Task: estimate the r2SCAN+SOC result for La₃TeS₂ (P-3m1).
Answer: calculated bandgap energy 0.0 eV

Task: estimate the vdW-DF2 result for Sr₂AuO₂I (R-3m) (remark: doubtful).
Answer: hole effective mass mh* harmonically averaged over directions 7.004 m_e

Task: estimate the PBEsol result for RbBeP (P6₃/mmc).
Answer: formation enthalpy -0.4 eV per atom

Task: estimate the PBEsol result for Li₂SrSe₂ (P-3m1).
Answer: calculated minimum vertical band gap 3.109 eV